Calculated properties

gas-phase reaction Ta(NMe2) → Ta + NMe2 by PBE0-D3(BJ) (remark: not checked against measurements; spin-orbit coupling is treated only roughly) → bond dissociation enthalpy at 298 K 308.0 kJ/mol, reaction entropy at 298 K and 1 bar 131 J/(mol K)